DFT results

bare W(110) slab, reaction MoCl5 → MoCl4* + Cl* at a full inhibitor layer of butanethiol (bound by BuSH → C4H9S* + ½ H2; 6.1 per nm²), A = 1.48 nm² per cell
functional: rev-vdW-DF2//r2SCAN+rVV10
remark: not checked against measurements; the inhibitors move aside, over an unknown barrier; the top may be a constrained point on the way into the layer
apparent barrier (transition state vs. separated reactants): 2.54 eV
transition-state destabilization by the inhibitor (positive if raised), inhibited minus uninhibited surface at their respective best sites: 8.68 eV

α-cristobalite SiO2(101) at a coverage of 4.9 Cl nm⁻², bis(cyclopentadienyl)ruthenium adsorbed, A = 1.63 nm² per cell
functional: r2SCAN+rVV10
shortest distance from the molecule's H to the surface's Si: 3.07 Å
Q_Bader(adsorbate): 0.01 e

amorphous MoO3 with 4.1 OH/nm² (model of the native oxide on Mo), reaction Hf(MeCp)2Me2 → HfC13H17* + CH3* (Hf(MeCp)2Me2 = dimethylbis(methylcyclopentadienyl)hafnium), A = 1.46 nm² per cell
functional: rev-vdW-DF2//r2SCAN+rVV10
remark: r2SCAN+rVV10 missed its lab check on barriers; a higher saddle may lie on the way; a spin crossing wasn't calculated; its electronic state is in doubt; one patch of a glass that a learned potential made; the path was followed in a higher electronic state
activation barrier from the adsorbed state: 0.77 eV
apparent barrier (transition state vs. separated reactants): -0.03 eV

bare Ru(0001), reaction Ru(tmm)(CO)3 → Ru(tmm)(CO)2* + CO* (Ru(tmm)(CO)3 = tricarbonyl(trimethylenemethane)ruthenium) at a full inhibitor layer of diethyl sulfide (bound by Et2S → C2H5S* + C2H5*; 2.5 per nm²), 1.57 nm² cell
functional: optB88-vdW//r2SCAN+rVV10
remark: not checked against measurements; the inhibitors move aside, over an unknown barrier; the top may be a constrained point on the way into the layer
apparent barrier (transition state vs. separated reactants): 0.37 eV
transition-state destabilization by the inhibitor (positive if raised), inhibited minus uninhibited surface at their respective best sites: 3.52 eV

bare Cu(111) slab, tricarbonyl(trimethylenemethane)ruthenium adsorbed on a full inhibitor layer of trichloro(propyl)silane (bound by Si(nPr)Cl3 → SiC3H7Cl2* + Cl*; 2.0 per nm²), less one molecule per cell,, 1.48 nm² supercell, gas pressure 10 Pa
functional: transition-state theory on optB88-vdW//r2SCAN+rVV10
remark: not checked against measurements; with estimated vibrations
log10(θ) at adsorption-desorption equilibrium for the intact molecule, 250 °C, reactions ignored: -7.7

amorphous TiO2 with 4.1 OH per nm², reaction O-H* + Ru(dmpd)2 → O-Ru(dmpd)* + Hdmpd (Ru(dmpd)2 = bis(2,4-dimethylpentadienyl)ruthenium), 1.46 nm² cell, gas at 10 Pa
functional: transition-state theory on HSE06-D3(BJ)//r2SCAN+rVV10
remark: r2SCAN+rVV10 missed its lab check on sticking probabilities; one patch of a glass that a learned potential made
log10 of the reactive sticking coefficient at 250 °C: -0.5

clean (100)-oriented TiN surface, reaction [C4H10Si]H* + MoO2Cl2 → [C4H10Si]MoO2Cl* + HCl at a full inhibitor layer of butylsilane (bound by SiH3(nBu) → SiC4H11* + ½ H2; 5.6 per nm²), 1.78 nm² supercell, gas pressure 10 Pa
functional: transition-state theory on r2SCAN+rVV10
remark: not checked against measurements; from a constrained structure, not a true saddle; the final products' energy is unknown; the reference layer relaxed to a lower form; the top may be a constrained point on the way into the layer; with estimated vibrations
log₁₀ of the net reaction rate per surface site (s⁻¹) at 250 °C, side reactions ignored: -27.6
log₁₀ of the net reaction rate per surface site (s⁻¹) at 400 °C, side reactions ignored: -21.6
log₁₀ of the net reaction rate per surface site (s⁻¹) at 550 °C, side reactions ignored: -17.7

bare a-Al2O3, reaction [C6H6N]* + HfCl4 → Cl* + [C6H6N]HfCl3 at a full inhibitor layer of aniline (bound by aniline → C6H6N* + H*; 2.7 per nm²), less one molecule per cell,, 1.11 nm² supercell, gas pressure 10 Pa
functional: transition-state theory on rev-vdW-DF2//r2SCAN+rVV10
remark: not checked against measurements; from a constrained structure, not a true saddle; one patch of a glass that a learned potential made; the products lie above the transition state; with estimated vibrations
log₁₀ of the net reaction rate per surface site (s⁻¹) at 150 °C, side reactions ignored: -6.5
log₁₀ of the net reaction rate per surface site (s⁻¹) at 250 °C, side reactions ignored: -2.9
log₁₀ of the net reaction rate per surface site (s⁻¹) at 350 °C, side reactions ignored: -2.2

amorphous InGaZnO4 surface with an OH density of 6.9 nm⁻², reaction HfCl4 → HfCl3* + Cl* at a full inhibitor layer of (dimethylamino)trimethylsilane (bound by SiMe3(NMe2) + H* → SiC3H9* + C2H7N; 3.4 per nm²), less one molecule per cell,, 1.16 nm² supercell, gas pressure 10 Pa
functional: transition-state theory on optB88-vdW//r2SCAN+rVV10
remark: not checked against measurements; from a constrained structure, not a true saddle; one patch of a glass that a learned potential made; the slab has a lower form; the top may be a constrained point on the way into the layer; with estimated vibrations
Arrhenius activation energy of the surface reaction starting from the adsorbed state at 250 °C: 0.12 eV
common logarithm of the rate coefficient for the reverse process (per second) at 250 °C: -0.1

amorphous HfO2 surface with an OH density of 6.7 nm⁻², reaction O-H* + HfCp(OMe)3 → O-Hf(C5H5)(OMe)2* + MeOH (HfCp(OMe)3 = (cyclopentadienyl)trimethoxohafnium) at a full inhibitor layer of aniline (bound by aniline + OH* → C6H6N* + H2O; 4.2 per nm²), less one molecule per cell,, A = 1.19 nm² per cell
functional: r2SCAN+rVV10
remark: one patch of a glass that a learned potential made
Bader charge on the reacting H atom in the transition state: 0.62 e
Bader charge on the reacting Hf atom in the transition state: 2.55 e

bare (001) surface of tetragonal β-Mo2N-type W2N, reaction Ru(EtCp)2 → C14H17Ru* + H* (by C-H scission, with the H going to the surface's N; Ru(EtCp)2 = bis(ethylcyclopentadienyl)ruthenium), A = 1.46 nm² per cell
functional: r2SCAN+rVV10
remark: this method missed its lab check on barriers; crowded by its periodic images; the adsorbed molecule has a nearly broken bond; the slab has a lower form
activation barrier from the adsorbed state: 1.82 eV

bare cubic TaN(100), distorted, MoCl5 adsorbed on a full inhibitor layer of (dimethylamino)trimethylsilane (bound by SiMe3(NMe2) → SiC5H14N* + ½ H2; 1.9 per nm²), A = 1.54 nm² per cell
functional: rev-vdW-DF2//r2SCAN+rVV10
remark: not checked against measurements; its electronic state is in doubt; the ideal slab's distortion is peculiar to this cell
molecular adsorption energy (negative if bound): -5.87 eV

Ge(100)-(2×1), with one H on each dimer atom, reaction Ge-H* + Hf(NMe2)4 → Ge-Hf(NMe2)3* + HNMe2 (Hf(NMe2)4 = tetrakis(dimethylamido)hafnium), 1.28 nm² cell, gas at 10 Pa
functional: transition-state theory on HSE06-D3(BJ)//r2SCAN+rVV10
remark: r2SCAN+rVV10 missed its lab check on sticking probabilities
Arrhenius activation energy of the surface reaction starting from the adsorbed state at 250 °C: 0.32 eV
log10 of the first-order rate constant for reaction of the adsorbed species, in s⁻¹, at 250 °C: 9.5
common logarithm of the rate coefficient for the reverse process (per second) at 250 °C: 10.2
log10 of the reactive sticking coefficient at 250 °C: -2.3

disordered RuO2 layer on Ru(0001), with 3.8 OH per nm² (a model of ruthenium's native oxide), reaction O-H* + HfCpCl3 → O-HfCl3* + CpH (HfCpCl3 = trichloro(cyclopentadienyl)hafnium), 1.57 nm² cell, gas at 10 Pa
functional: transition-state theory on r2SCAN+rVV10
remark: this method missed its lab check on sticking probabilities; a structure isn't fully relaxed; includes a change of the surface's moments; one patch of a glass that a learned potential made
log₁₀ of the net reaction rate per surface site (s⁻¹) at 150 °C, side reactions ignored: 1.4
log₁₀ of the net reaction rate per surface site (s⁻¹) at 250 °C, side reactions ignored: 3.7
log₁₀ of the net reaction rate per surface site (s⁻¹) at 350 °C, side reactions ignored: 4.0
log₁₀ of the net reaction rate per surface site (s⁻¹) at 450 °C, side reactions ignored: 4.0

β-Si3N4(0001) with 6.0 OH and 6.0 NH per nm², carrying the product of O-H* + MoCp2H2 → O-MoH(C5H5)2* + H2, H2 adsorbed, 1.50 nm² cell
functional: transition-state theory on rev-vdW-DF2//r2SCAN+rVV10
remark: not checked against measurements; the slab has a lower form
decadic logarithm of the molecular desorption rate constant in s⁻¹ at 150 °C: 12.7
decadic logarithm of the molecular desorption rate constant in s⁻¹ at 250 °C: 12.6
decadic logarithm of the molecular desorption rate constant in s⁻¹ at 350 °C: 12.6
decadic logarithm of the molecular desorption rate constant in s⁻¹ at 450 °C: 12.6

hydroxylated (0001) surface of hexagonal La2O3 with 10.0 OH groups per nm², reaction MoF6 → MoF5* + F*, 1.20 nm² supercell, gas pressure 10 Pa
functional: transition-state theory on optB88-vdW//r2SCAN+rVV10
remark: r2SCAN+rVV10 missed its lab check on sticking probabilities; other bonds change too; the slab has a lower form; the surface has many forms, and lower ones may exist
common logarithm of the rate coefficient for the reverse process (per second) at 250 °C: 4.9

hydroxylated monoclinic ZrO2(-111), with 4.5 bridging OH per nm², reaction O-H* + Zr(NMe2)4 → O-Zr(NMe2)3* + HNMe2 (Zr(NMe2)4 = tetrakis(dimethylamido)zirconium) at a full inhibitor layer of butanethiol (bound by BuSH + OH* → C4H9S* + H2O; 3.0 per nm²), less one molecule per cell,, 1.33 nm² cell, gas at 10 Pa
functional: transition-state theory on optB88-vdW//r2SCAN+rVV10
remark: not checked against measurements; an unconfirmed saddle; other bonds change too; with estimated vibrations
log₁₀ of the net reaction rate per surface site (s⁻¹) at 150 °C, side reactions ignored: 4.2
log₁₀ of the net reaction rate per surface site (s⁻¹) at 250 °C, side reactions ignored: 3.1
log₁₀ of the net reaction rate per surface site (s⁻¹) at 350 °C, side reactions ignored: 1.3

clean (001) surface of C54-TiSi2, H2O adsorbed on a full inhibitor layer of butylphosphonic acid (bound by BuPO3H2 → PC4H10O3* + H*; 3.8 per nm²), A = 1.57 nm² per cell
functional: rev-vdW-DF2//r2SCAN+rVV10
remark: r2SCAN+rVV10 missed its lab check on layers' densities and losses; includes a rearrangement of the surface; the slab has a lower form
molecular adsorption energy (negative if bound): -0.71 eV

bare Co(0001), H2O adsorbed on a full inhibitor layer of (dimethylamino)trimethylsilane (bound by SiMe3(NMe2) → SiC5H14N* + ½ H2; 2.0 per nm²), 1.47 nm² cell, gas at 10 Pa
functional: transition-state theory on rev-vdW-DF2//r2SCAN+rVV10
remark: r2SCAN+rVV10 missed its lab check on layers' densities and losses
log10(θ) at adsorption-desorption equilibrium for the intact molecule, 250 °C, reactions ignored: -7.0

amorphous Si2N2O with 1.7 NH2, 3.4 OH and 3.4 NH per nm², reaction N-H* + Ru(PhEt)(Et-chd) → N-Ru(PhEt)(Et-chd·H)* (Ru(PhEt)(Et-chd) = (1-ethyl-1,4-cyclohexadiene)(ethylbenzene)ruthenium), 1.18 nm² cell, gas at 10 Pa
functional: transition-state theory on r2SCAN+rVV10
remark: this method missed its lab check on sticking probabilities; a lower path may exist; its edge-sharing tetrahedra may be unusually reactive; one patch of a glass that a learned potential made; the product can fall back, so it assumes a further step that takes 1 s; the slab has a lower form; with estimated vibrations
log₁₀ of the net reaction rate per surface site (s⁻¹) at 150 °C, side reactions ignored: -20.9
log₁₀ of the net reaction rate per surface site (s⁻¹) at 250 °C, side reactions ignored: -20.0
log₁₀ of the net reaction rate per surface site (s⁻¹) at 350 °C, side reactions ignored: -19.4
log₁₀ of the net reaction rate per surface site (s⁻¹) at 450 °C, side reactions ignored: -19.0

amorphous WO3 with 4.1 OH per nm² (a model of tungsten's native oxide), carrying the product of O-H* + Ru(dmbd)(CO)3 → O-Ru(CO)3(dmbd·H)*, reaction Ru(CO)3(dmbd·H)* + H2 → RuH(CO)3* + dmbd·H2, A = 1.46 nm² per cell
functional: r2SCAN+rVV10
remark: one patch of a glass that a learned potential made
d_TS(H–C) of the bond formed in the reaction: 1.55 Å
d_TS(Ru–H) of the bond formed in the reaction: 1.69 Å
transition-state distance of the cleaved H-H bond: 1.05 Å
d_TS(Ru–C) of the bond cleaved in the reaction: 2.34 Å
lower limit of the transition-state imaginary frequency: 962 1/cm
ZPE correction to E_TS (reference: separated reactants): 0.09 eV

bare Mo(110) slab, reaction C3H9Si* + H2 → C3H10Si + H* at a full inhibitor layer of (diethylamino)trimethylsilane (bound by SiMe3(NEt2) → C4H10N* + SiC3H9*; 1.3 per nm²), A = 1.54 nm² per cell
functional: r2SCAN+rVV10
remark: this method missed its lab check on layers' densities and losses
E(separated products) − E(separated reactants): 0.58 eV

(2×1)-reconstructed Si0.5Ge0.5(100) with each dimer atom capped by one H, reaction Ge-H* + MoCl5 → Ge-Cl* + MoHCl4, 1.22 nm² supercell, gas pressure 10 Pa
functional: transition-state theory on HSE06-D3(BJ)//r2SCAN+rVV10
remark: r2SCAN+rVV10 missed its lab check on sticking probabilities; one random arrangement of the alloy; with estimated vibrations
log₁₀ of the net reaction rate per surface site (s⁻¹) at 150 °C, side reactions ignored: 3.8
log₁₀ of the net reaction rate per surface site (s⁻¹) at 250 °C, side reactions ignored: 3.1
log₁₀ of the net reaction rate per surface site (s⁻¹) at 350 °C, side reactions ignored: 2.5
log₁₀ of the net reaction rate per surface site (s⁻¹) at 450 °C, side reactions ignored: 2.2

NH2/NH3-terminated AlN(0001) (75%/25% of top-layer Al sites) after N-H* + MoO2Br2 → N-MoO2Br* + HBr, H2 adsorbed, 1.00 nm² supercell, gas pressure 10 Pa
functional: transition-state theory on r2SCAN+rVV10
remark: not checked against measurements; the polar slab has an unscreened field; the precursor's own reaction is doubtful
log10(θ) at adsorption-desorption equilibrium for the intact molecule, 250 °C, reactions ignored: -7.5

bare NiSi(010), in the setting Pnma, whose b is the shortest axis versus amorphous Si3N4 with 4.3 NH2 and 4.3 NH per nm², initial uptake of MoF6 with no inhibitor, partial pressure of the precursor: 10 Pa
functional: transition-state theory on rev-vdW-DF2//r2SCAN+rVV10 (no better than guessing on published processes)
remark: this method missed its lab check on sticking probabilities; first steps on ideal surfaces, not a film's selectivity; one patch of a glass that a learned potential made; the slab has a lower form; this approach missed its lab check on selectivity; uptake on NiSi(010) may be too high
log₁₀ of the uptake selectivity ratio, NiSi(010) over Si3N4, at 250 °C: 2.2
log₁₀ of the uptake selectivity ratio, NiSi(010) over Si3N4, at 400 °C: 2.9

bare Rh(111) slab, reaction MoOCl4 → MoOCl3* + Cl*, 0.99 nm² supercell, gas pressure 10 Pa
functional: transition-state theory on rev-vdW-DF2//r2SCAN+rVV10
remark: this method missed its lab check on sticking probabilities; a lower, reacted state exists; an upper limit; its electronic state is in doubt; no saddle was found; r2SCAN+rVV10's magnetism here may be an artefact
log10 of the reactive sticking coefficient at 250 °C: 0.0

bare TiC(100), tricarbonyl(trimethylenemethane)ruthenium adsorbed on a full inhibitor layer of butanethiol (bound by BuSH → C4H9S* + H*; 2.5 per nm²), less one molecule per cell,, 1.21 nm² cell
functional: rev-vdW-DF2//r2SCAN+rVV10
remark: not checked against measurements
molecular adsorption energy (negative if bound): -1.39 eV